First-principles data

Formula & Case & Functional & Remark & Result \\
\hline
hydrogenated amorphous silicon carbide (SiC:H) with 42% H (modelled as Si40C44H60) & reaction Si-C + H2O → Si-OH + H-C of one molecule with one Si-C bond, at one 1.88 Å bond picked as typical, with the attacked Si bonded to 4 C, and the leaving C to 2 H and 2 Si at angles of 107°, 108° and 111° to the bond & r2SCAN+rVV10 & this method missed its lab check on reaction energies; the glass is a bond-switching model & energy of reaction from the separated gas molecule and glass, negative when energetically favored 0.46 eV \\
gaseous NC4H8⁺ & singlet, rearranged, cation of: the neutral radical of the pyrrolidino ligand & ωB97X-D3(BJ) & - & zero-point energy 3.271 eV \\
lanthanum-doped o-HfO2 (Pbcn), dopant content 6.25% of cation sites, compensating oxygen-vacancy content 1.56% of oxygen sites & relaxed lattice parameters and positions (zero stress), one Hf30La2O63 SQS, no configurational averaging & r2SCAN+rVV10 & - & mean La charge state from Bader partitioning, positive for electron loss 2.16 e; mean Hf charge state from Bader partitioning, positive for electron loss 2.73 e; mean O charge state from Bader partitioning, positive for electron loss -1.37 e \\
(0001) surface of β-Si3N4 covered by 6.0 NH2 and 6.0 NH per nm² & reaction N-H* + SiH3(NSi2H6) → N-SiH2(NSi2H6)* + H2 (first ligand exchange), slab model with a 1.50 nm² lateral cell & transition-state theory on ωB97M-V//r2SCAN+rVV10 & r2SCAN+rVV10 missed its lab check on barriers & log10(rate/s⁻¹) per free site from the gas at 1 Torr, 100 °C -12.5; log10(rate/s⁻¹) per free site from the gas at 1 Torr, 200 °C -10.1; log10(rate/s⁻¹) per free site from the gas at 1 Torr, 300 °C -8.6; log10(rate/s⁻¹) per free site from the gas at 1 Torr, 400 °C -7.4; log₁₀ of the first-order rate constant for reaction from the adsorbed state, in s⁻¹, at 100 °C -7.0; log₁₀ of the first-order rate constant for reaction from the adsorbed state, in s⁻¹, at 200 °C -3.3 \\
gas-phase dissociative ionization e⁻ + TeH(SMe) → TeH⁺ + SMe + 2 e⁻ & - & CCSD(T)//ωB97X-D3(BJ) & not checked against measurements & thermochemical threshold at 0 K 11.02 eV \\
initially bare rutile TiO2(110), after replacing 5.2 O per nm² by 2 F each & 1.15 nm² cell & rev-vdW-DF2//r2SCAN+rVV10 & sensitive to the slab's thickness & shift of the vacuum level from the unmodified surface, relative to the potential deep in the slab 1.61 eV \\
hydroxylated m-ZrO2(-111) with 4.5 × 10¹⁴ bridging OH/cm² & reaction Ru(tmm)(CO)3 → RuC7H6O3* (in which its C bonds to the surface's O; Ru(tmm)(CO)3 = tricarbonyl(trimethylenemethane)ruthenium), 1.33 nm² of surface per supercell & HSE06-D3(BJ)//r2SCAN+rVV10 & not checked against measurements & energy of the adsorbed products relative to the separated reactants, with surface annealing -0.83 eV \\
amorphous In-Ga-Zn oxide (In:Ga:Zn = 4:1:1) & O atom (neighbours Ga at 1.82 Å (which has 4 O), Ga at 1.87 Å (4 O), Zn at 2.05 Å (4 O); 3.23 Å from the defect) at an O vacancy holding one H (charge +1; as H on metal; the missing O was bonded to 1 In and 2 Ga; nearest metals Ga at 1.8 Å, In at 2.3 Å, Ga at 2.7 Å, In at 3.6 Å and In at 3.6 Å) & r2SCAN meta-GGA & not checked against measurements; a learned potential made the glass; without the cell's charged background, about 0.2 eV higher per unit of positive charge; with the core hole its sign may differ & initial-state ΔBE(O 1s) vs. the O mean in the defect-free film 0.47 eV; change in the atom's initial-state O 1s binding energy on introducing the defect 0.20 eV \\
wurtzite-type Al0.75Sc0.25N substituted with zinc on 12.5% of the cation sites and compensating nitrogen vacancies on 4.17% of the nitrogen sites & relaxed lattice parameters and positions (zero stress), one Al30Sc12Zn6N46 SQS, no configurational averaging & DFT-LDA & the same calculation in r2SCAN+rVV10 missed its lab check & in-plane optical dielectric constant (perpendicular to c) 5.54; ion-clamped dielectric constant parallel to c 5.91 \\
gaseous SbCl2(NCO) & name: dichloro(isocyanato)antimony & CCSD(T)//ωB97X-D3(BJ) & not checked against measurements & vertical ionization energy 10.86 eV; adiabatic ionisation potential (AIP) 10.23 eV; EA (vertical) 0.44 eV; adiabatic electron affinity (EA_a) 1.90 eV; anion vertical electron detachment energy (VEDE) 3.61 eV \\
substitutional Sb on the Ni site in amorphous Zr61Ni39 & site average & r2SCAN meta-GGA & this method missed its lab check; a learned potential made the glass; some hops differ from the host atom's; some hops end in hardly any well; only 2 sites gave a value; sites were chosen for an easy hop of the host's atom & activation energy of the vacancy hop relative to that of Ni itself (difference in barriers minus vacancy binding) -0.17 eV \\
a-InGaZnO (In:Ga:Zn = 1:1:4) with one O atom replaced by F & replacing O that was bonded to Zn at 1.99, 2.03, 2.04 and 2.09 Å, Fermi energy at the conduction band edge, with respect to ½F2 and ½O2 & HSE06 (relaxed in HSE06) & a learned potential made the glass; not checked against measurements; one site in one model & defect formation energy, q = +1 -0.83 eV; defect formation energy, q = -1 0.53 eV \\
one N atom replacing one O atom in amorphous In-Ga oxide (In:Ga atomic ratio 2:1) & where the host O had one 1.81 Å bond to Ga and two bonds to In of 2.14 and 2.28 Å & HSE06 hybrid DFT & a learned potential made the glass; not checked against measurements, and a related check on crystals missed; one site in one model & (+/-) charge transition level above the VBM 1.99 eV \\
polar orthorhombic (Pca21) ZrO2 with Y on 6.25% of the cation sites and compensating vacancies on 1.56% of the O sites & (111) film at -2% biaxial strain, one quasi-random Zr30Y2O63 cell, uniform polarization reversal with oxygen crossing the cation planes, through Pbcm & r2SCAN+rVV10 & - & mean displacement of the anion sublattice relative to the cation sublattice 0.697 angstrom; average effective charge carried by an anion during switching -2.01 e \\
surface reaction CoCl2(ads) + Al(ads) → AlCl(ads) + CoCl(ads) on Al/Co-terminated CoAl(110) & - & harmonic transition-state theory on optB88-vdW//rev-vdW-DF2 & the same calculation in rev-vdW-DF2 missed its lab check on barriers; the saddle is only one stage's, and another may be higher; a lower minimum lies just before the saddle; DFT didn't follow the whole path & log₁₀(k1/s⁻¹), forward step, per site with θ = 1 for each adsorbed reactant, T = 200 °C 12.5; log₁₀(k1/s⁻¹), forward step, per site with θ = 1 for each adsorbed reactant, T = 300 °C 12.6; log₁₀(k1/s⁻¹), forward step, per site with θ = 1 for each adsorbed reactant, T = 400 °C 12.6 \\
Mg at the Σ5 (310)[001] symmetric tilt grain boundary in fcc Cu & substituting for Cu 1.1 Å from the boundary plane, one solute atom per 0.81 nm² & r2SCAN meta-GGA & this method missed its lab check & impurity segregation energy with respect to the substitutional position in bulk Cu (negative = attractive) -0.06 eV \\